Task: estimate the LAK on r2SCAN geometries result for an O atom (bonded to 1 Ga and 3 Zn at 1.90 to 2.36 Å) in amorphous gallium-zinc oxide (1:5 Ga:Zn) (defect-free quenched configuration #4) (remark: such values missed their lab check; a learned potential made the glass).
Answer: electric quadrupole coupling constant C_Q of the O-17 nucleus -2.48 MHz

Task: estimate the TASK result for the C interstitial near the SiO₂/4H-SiC(1-100) interface (d = 1.1 Å into a-SiO₂ (interface 1), coordination 1 C + 1 O for charge +2 and 1 O + 2 Si for charge -2) (remark: one site in one model; one charge is only metastable; includes a wider rearrangement of the stack; its rebonding leaves an atom further out short of a bond; the defect moves or rebonds away from this site; its depth differs with its charge; the same calculation in HSE06 missed its lab check).
Answer: ε(+2/+1) − E_VBM, 4H-SiC -0.55 eV

Q: What does r2SCAN molecular dynamics give for one impact of a neutral 50 eV Ar atom on H-saturated Si(111) (one H per top Si) after 7.8 nm⁻² of exchange, Cl replacing H (θ_i = 0°, b = 1.72 Å from Cl at +2.1 Å and 1.72 Å from Si at 0 Å relative to the top, T_slab = 0 K, depth positive below the host's top atom and negative above) (remark: one trajectory, not a mean)?
A: The nearest-neighbor distance of the projectile at t = 27.2 fs is 2.33 angstrom, the nearest-neighbor distance of the projectile at t = 31.9 fs is 2.26 angstrom, the nearest-neighbor distance of the projectile at t = 61.5 fs is 1.49 angstrom, the nearest-neighbor distance of the projectile at t = 161.5 fs is 2.49 angstrom, the nearest-neighbor distance of the projectile at t = 368.5 fs is 3.04 angstrom and the nearest-neighbor distance of the projectile at t = 614.5 fs is 2.68 angstrom.

Task: estimate the harmonic transition-state theory on r2SCAN+rVV10//rev-vdW-DF2 result for the reaction Ir(C2H4)(Cp)* → Ir(Cp)* + C2H4* on Ir(100) (remark: the same calculation in rev-vdW-DF2 missed its lab check on barriers; an adsorbate's ring lies on the surface, and has nearly left its metal; close to its periodic image, so may depend on the cell's size).
Answer: log10(k_1/s⁻¹), forward step, T = 200 °C 3.0, log10(k_1/s⁻¹), forward step, T = 300 °C 4.6 and log10(k_1/s⁻¹), forward step, T = 400 °C 5.8

Task: estimate the HISS result for the oxygen–hafnium complex (Oᵢ–Hf(Si)) in β-trisilicon tetranitride [P6₃/m] (total spin moment of 0 μB in the 0 charge state and 1 μB in the -1 charge state) (remark: one charge is never the lowest (negative U); this method missed its lab check).
Answer: (−/0) thermodynamic transition level above the valence band edge 3.25 eV and (−/0) thermodynamic transition level below the conduction band edge 3.38 eV

Task: estimate the HSE06 on r2SCAN geometries result for a Ga atom (neighbours O at 1.79, 1.83, 1.89 and 1.89 Å; nearest metal Ga at 3.00 Å; 4.53 Å from the defect) at an O vacancy with one H 2.2 Å away (charge 0; as H on metal; the missing O was bonded to 2 Ga and 1 Zn; the metals nearest to the vacant site are Ga at 1.8 Å, Ga at 2.0 Å, Zn at 2.4 Å, Ga at 3.1 Å and Ga at 3.1 Å) in amorphous gallium-zinc oxide (5:1 Ga:Zn) (remark: a learned potential made the glass; this form is never the stable one in HSE06).
Answer: spin-up minus spin-down s-electron count in the atomic PAW sphere 0.003 electrons, n_p↑ − n_p↓ within the atomic PAW sphere 0.004 electrons and d contribution to the atomic spin moment inside the PAW sphere 0.001 electrons

Q: What does rev-vdW-DF2 give for atomic oxygen adsorbed on the Al–Rh-terminated (110) surface of RhAl (oxygen coverage of 1.3 nm⁻², most stable position) (remark: this method missed its lab check on pure metals)?
A: The reaction energy for H₂O(g) → O(ads) + H₂(g) (negative if exothermic) is -0.63 eV.

Task: estimate the harmonic transition-state theory on rev-vdW-DF2 result for the reaction Rh(C2H4)2(acac)* + O* → Rh(C2H4)2* + CH3C(O)2CHC(CH3)O* on Rh(100) (acac: acetylacetonate) (remark: this method missed its lab check on barriers; only an estimate, as no saddle converged).
Answer: log10 of the forward rate coefficient in s⁻¹ per surface site at 200 °C, for unit coverages of the reactants -6.0, log10 of the forward rate coefficient in s⁻¹ per surface site at 300 °C, for unit coverages of the reactants -2.7, log10 of the forward rate coefficient in s⁻¹ per surface site at 400 °C, for unit coverages of the reactants -0.3 and log10 k_b (s⁻¹ per site, unit coverages) at 300 °C -4.4

Q: What does HSE06 give for an O atom (bonded to 2 Si at 1.64 Å with an angle of 145°; 5.0 Å from the defect's centre; 0.7 Å into the Si from the interface) at P on Si's site with added H (charge 0; 3.2 Å into the Si from the interface) in a stack of (001)Si/SiO₂ structure (remark: one small model of the interface)?
A: The ground-state O partial charge from intrinsic atomic orbitals is -0.89 e.

Task: estimate the rev-vdW-DF2 result for S/ScSi(010) (Sc-terminated surface) (c < a < b setting, S coverage 1.7 nm⁻², lowest-energy site).
Answer: vertical position of S above the clean surface's outermost atoms 1.36 angstrom, nearest S–Si separation 2.21 angstrom and Bader charge on S -1.34 e

Q: What does HSE06 give for phosphorus substituting for aluminum in wurtzite aluminium nitride (overall spin moment 1 μB when the defect charge is +1, 0 μB when it is 0, metastable arrangement when it is 0) (remark: one charge is never the lowest (negative U); the carrier changes its orbital on the way; one vibration describes it poorly; from an extrapolated curve; such barriers missed their lab check, and real ones can be far lower)?
A: The ΔE_b for electron capture, q = +1 (classical, from potential energy curves along the configuration coordinate) is 0.01 eV and the classical hole trapping barrier from configuration-coordinate potential energy curves, defect charge 0 before capture is 0.79 eV.

Q: What does transition-state theory on r2SCAN+rVV10 give for the reaction Si-H + CH3OH → Si-OCH3 + H2 of one molecule with one Si-H bond in a-SiC:H (42 at.% H, Si₄₀C₄₄H₆₀) (for a 1.48 Å Si–H bond picked as representative, Si environment 1 H + 1 C + 2 Si, leaving H attached to 1 Si) (remark: not checked against measurements; the glass is a bond-switching model; may be several orders of magnitude too high; no tunnelling or back reaction)?
A: The log10 rate coefficient (s⁻¹, molecule already at the bond, 25 °C) is -26.9 and the log10 of the reaction rate per bond in s⁻¹ at 25 °C, in equilibrium with the gas at 1 bar is -38.6.